Calculated properties

Formula; Space group; System; Theory; Result; experiment
cubic SrTiO3; Pm-3m; -2% biaxial strain in the (001) plane; HSE06; computed band gap 3.34 eV; unstrained SrTiO3 (perovskite, Pm-3m): band gap 3.1 eV (indirect)
NaSb; P4/mmm; +2% biaxial strain in the (001) plane; PBE; "density of states within about 0.2 eV of the Fermi level 0.340 states/eV per atom; mean Fermi velocity 11.33 10⁵ m/s"; -
Li₂Fe₂PAs; P4mm; ferromagnetic; PBE; net moment 0.06 μB per atom; -
TiSi₂C₃; P3m1; external pressure of 15 GPa; PBEsol; density of states within about 0.2 eV of the Fermi level 0.315 states/eV per atom; -